Calculations on intermetallic Y₄RuCd in F4̄3m with r²SCAN yield a real permittivity ε′ at 633 nm of 5.2 and an imaginary permittivity ε″ at 633 nm of 21.